Calculated properties

We ran r2SCAN+rVV10 on the reaction Al* + F* + iPrOH(g) → Al(OiPr)* + HF(g) at a top Al atom (originally bonded to 6 F) on 6-coordinate surface site on α-AlF3(01-12) (1.92 nm^2 surface supercell) (remark: not checked against measurements) and found that its ΔE of ligand uptake is -0.09 eV.

When the reaction Zr* + DME(g) → Zr(DME)* (DME = 1,2-dimethoxyethane) at a top Zr atom (originally bonded to 6 F) on β-ZrF4(100) (1.54 nm² cell) is calculated with RPBE//r2SCAN+rVV10 (remark: not checked against measurements), the ΔE of ligand uptake is 0.25 eV.

When the reaction Ag* + Cl* + Hhfac(g) → Ag(hfac)* + HCl(g) at a top Ag atom (originally bonded to 4 Cl) on AgCl (100) (1.81 nm^2 surface supercell) is calculated with r2SCAN+rVV10 (remark: not checked against measurements; includes a rearrangement of the surface; the whole slab distorted, so it may not be the real surface), the ΔE of ligand uptake is 0.73 eV.

When the reaction Zr(NMe2)2* + F* + Ga(NMe2)3(g) → Zr(NMe2)3* + GaF(NMe2)2(g) at a top Zr atom (originally bonded to 6 F) on β-ZrF4 (-111) surface (1.80 nm^2 surface supercell) is calculated with HSE06-D3(BJ)//r2SCAN+rVV10 (remark: not checked against measurements; a state may be metastable), the ΔE of ligand uptake is 0.53 eV.

When the reaction Hf(HCOO)3* + F* + HCOOH(g) → Hf(HCOO)4* + HF(g) at a top Hf atom (originally bonded to 6 F) on glassy HfOF2 (1.39 nm^2 surface supercell) is calculated with HSE06-D3(BJ)//r2SCAN+rVV10 (remark: not checked against measurements; one site of one small amorphous model), the ΔE of ligand uptake is 0.06 eV.

When the reaction Y(acac)2* + F* + Sn(acac)2(g) → Y(acac)3* + SnF(acac)(g) at the added Y atom (originally bonded to 6 F) on YF3(010) surface with one added formula unit of YF3 (1.66 nm^2 surface supercell) is calculated with RPBE//r2SCAN+rVV10 (remark: not checked against measurements), the ΔE of ligand uptake is 0.48 eV.

When the reaction Zn* + PEt3(g) → Zn(PEt3)* at a top Zn atom (originally bonded to 4 Cl) on (100) facet of δ-ZnCl2 (1.82 nm^2 surface supercell) is calculated with ωB97M-V//r2SCAN+rVV10 (remark: not checked against measurements), the ΔE of ligand uptake is -1.29 eV.

We ran ωB97M-V//r2SCAN+rVV10 on the reaction Ba* + PMe3(g) → Ba(PMe3)* at a top Ba atom (originally bonded to 7 F) on BaF2(111) (1.48 nm² cell) (remark: not checked against measurements) and found that its ΔE of ligand uptake is -0.59 eV.

We ran RPBE//r2SCAN+rVV10 on the reaction La(SCH3)2* + Cl* + CH3SH(g) → La(SCH3)3* + HCl(g) at a top La atom (originally bonded to 8 Cl) on LaCl3 (10-10) (1.96 nm^2 surface supercell) (remark: not checked against measurements) and found that its ΔE of ligand uptake is 0.69 eV.

When the reaction La* + Htfac(g) → La(tfac)* + H* (on O) (tfac = trifluoroacetylacetonate) at a top La atom (originally bonded to 6 O) on clean h-La2O3(0001) (1.20 nm^2 surface supercell) is calculated with ωB97M-V//r2SCAN+rVV10 (remark: not checked against measurements), the ΔE of ligand uptake is -2.20 eV.

When the reaction Hf(OCH3)2* + F* + Si(CH3)3(OCH3)(g) → Hf(OCH3)3* + SiF(CH3)3(g) at a top Hf atom (originally bonded to 6 F; already out on the surface, 6.3 Å from its lattice site) on fluorine-terminated m-HfO2(-111) with a F surface density of 18.3 nm⁻² (1.31 nm² cell of a rebuilt version of the surface) is calculated with HSE06-D3(BJ)//r2SCAN+rVV10 (remark: not checked against measurements; includes a rearrangement of the surface; the surface has many rebuilt forms, and lower ones may exist; the surface is metastable, as it has a lower form), the ΔE of ligand uptake is -0.35 eV.

When the reaction Mn(NH2)* + Cl* + NH3(g) → Mn(NH2)2* + HCl(g) at a top Mn atom (originally bonded to 5 Cl) on MnCl2 (10-14) (1.58 nm^2 surface supercell) is calculated with r2SCAN+rVV10 (remark: not checked against measurements), the ΔE of ligand uptake is 1.06 eV.